First-principles data

ordered BaZnGe₀.₅Sn₀.₅ (P6̄m2) | DFT (PBEsol) | computed band gap 0.00 eV
wolframite InNbO₄ | HSE06 hybrid DFT | computed band gap 4.87 eV
PtZnIn (F4̄3m) | HSE06 hybrid DFT | energy of formation -0.50 eV/atom
Nb₂Ti₃Ir (R3̄m) | HISS (remark: without LO-TO splitting) | top optical phonon 453 cm-1
Sb3S2 (I4/mmm) | r2SCAN+rVV10 (remark: without LO-TO splitting) | top optical phonon 217 cm-1
Ga₇P₂As₃Sb₂ (R3m) | DFT (PBEsol) (remark: without LO-TO splitting) | top optical phonon 351 cm-1
A15 Mo₃Sn (Pm3̄n), -1% biaxial strain in the (001) plane | r2SCAN meta-GGA | density of states within about 0.2 eV of the Fermi level 0.559 states/eV per atom | energy relative to the unstrained cell 4.967 meV/atom | mean in-plane stress, positive in tension -4.926 GPa
TaNb₂ (Cmcm) | HISS | density of states within about 0.2 eV of the Fermi level 1.108 states/eV per atom
CaGe₂O₅ (P1̄), +1% biaxial strain in the (100) plane | HSE06 hybrid DFT | lowest optical phonon at the zone centre (negative if imaginary) 90.86 cm⁻¹
AlGe₂Sb (I4̄2d), +1.6% biaxial strain in the (001) plane | CHGNet 0.3.0 (machine-learned potential) (remark: doubtful: it relaxed to a cell whose proportions differ from the given one's by over 8%) | volume 26.6 Å³/atom
Ti₄C₂GeAl (P6̄m2) | BEEF-vdW | volume 13.7 Å³/atom
Hg2TeSe (Pmn21) | DFT-LDA (remark: doubtful: it relaxed to a cell whose proportions differ from the given one's by over 8%) | volume 28.1 Å³/atom
Sc₂TiSiC (P4/mmm) | HSE06 hybrid DFT | elastic constant C33 329.2 GPa | elastic constant C44 90.30 GPa | Poisson's ratio (Hill average) 0.202 | longitudinal speed of sound in a polycrystal 8.451 km/s | transverse speed of sound in a polycrystal 5.163 km/s | elastic Debye temperature 674.9 K
FeGa₂Te₄ (P4̄2m) | r2SCAN meta-GGA (remark: not the ground state) | largest spin moment on one atom 3.406 μB
ordered PtS₀.₅Se₁.₂₅Te₀.₂₅ (P3m1), +1.5% biaxial strain in the (0001) plane | r2SCAN+D3(BJ) | lattice constant a 3.779 Å | lattice constant c 20.16 Å | density 9.107 g/cm³ | mean distance to the nearest neighbour 2.512 Å | shortest distance from S to its first shell of neighbours 2.458 Å | longest distance from S to its first shell of neighbours 2.461 Å
BaN₆ (Fddd) | PET-MAD-S 1.6 (machine-learned potential) (remark: without LO-TO splitting) | top optical phonon 2174 cm-1